Calculated properties

DFT-PBEsol gives Ba<sub>2</sub>CrS<sub>6</sub>V (P-3m1) a calculated VBM–CBM gap of 0.00 eV.
PET-OMat-S (machine-learned potential) gives MnFe2Pt4Ni5 (Pmm2) (+3% uniaxial strain along [100]) a cell volume per atom of 13.0 Å3/atom.
GFN1-xTB (tight binding) predicts that C<sub>4</sub>Si (R3m) has a cell volume per atom of 7.6 Å3/atom.
DFT-r2SCAN gives NbSe<sub>2</sub>Te<sub>2</sub>Tl (P-6m2) a calculated VBM–CBM gap of 0.00 eV.